DFT results

WO2 [Fm-3m], at 15 GPa by PBEsol → lowest optical phonon frequency at Γ (imaginary shown as negative) -105.8 cm⁻¹
Ti6Nb3NiPd2 [Cmmm], +3.38% shear strain between [100] and [001] by r2SCAN+rVV10 → density of electronic states g(E) within roughly 0.4 eV on either side of the Fermi level 0.980 states/eV per atom, strain energy E_s 3.650 meV per atom, shear stress 2.172 GPa